Computed values

ZnAl2S4 (space group R-3m, no. 166) was studied in r2SCAN+rVV10, where its magnetization M equals 0.0 μ_B/atom.
Within r²SCAN, TaNb2O3 (space group P42/mmc) is found to have a magnetization M of 0.0 μ_B/atom.
Within r²SCAN, Li4IrGe (space group Immm) is found to have a magnetization M of 0.0 μ_B/atom.
CuAlSi2As4 (space group I-4) was studied in HSE06, where its magnetization M equals 0.0 μ_B/atom.
La2Ga2Br (space group P63/mmc) was studied in r2SCAN+rVV10, where its magnetization M equals 0.0 μ_B/atom.
Within r2SCAN+rVV10, Ca2PtGe3 (space group P6/mmm, no. 191) is found to have a magnetization M of 0.0 μ_B/atom.
MgHg2ZnS4 (space group P-4m2, no. 115) was studied in r²SCAN, where its magnetization M equals 0.0 μ_B/atom.
Within HSE06, Th3Sb4 (space group I-43d, no. 220) is found to have a magnetization M of 0.0 μ_B/atom.
Within r2SCAN+rVV10, Cd7Te6I2 (space group P-4m2) is found to have a magnetization M of 0.0 μ_B/atom.
Within r²SCAN, BaHg3 (space group P6_3/mmc, no. 194) is found to have a magnetization M of 0.0 μ_B/atom.
SrGeSeS (space group P2_1/c, no. 14) was studied in r2SCAN+rVV10, where its magnetization M equals 0.0 μ_B/atom.
Within r2SCAN+D4, PtTiS4 (space group P-3m1, no. 164) is found to have a magnetization M of 0.0 μ_B/atom.